Q: What does HSE06 ΔSCF on r²SCAN geometries give for a low-density amorphous structure of InGaZnO₄ at 4.75 grams per cubic centimetre (quenched, defect-free, sample ID 5) (remark: such values missed their lab check; a learned potential made the glass)?
A: The shift in mean XPS binding energy difference (O 1s − In 3d), referenced to crystalline In₂O₃ is 0.13 eV, the change in the average O 1s − Ga 2p binding energy difference relative to crystalline β-Ga₂O₃ is -0.15 eV and the shift in mean XPS binding energy difference (O 1s − Zn 2p), referenced to crystalline ZnO is -0.19 eV.

Task: estimate the r²SCAN ΔSCF result for an amorphous multicomponent oxide with In, Ga and Zn cations in a mole ratio of 3:1:1 (quenched, defect-free, sample ID 4) (remark: such values missed their lab check; a learned potential made the glass).
Answer: shift in mean XPS binding energy difference (O 1s − In 3d), referenced to crystalline In₂O₃ 0.03 eV, change in the average O 1s − Ga 2p binding energy difference relative to crystalline β-Ga₂O₃ -0.46 eV and shift in mean XPS binding energy difference (O 1s − Zn 2p), referenced to crystalline ZnO -0.41 eV